Hg1 Te7 Zn6 (space group #160); mTASK; mean electron mass 0.14 electron masses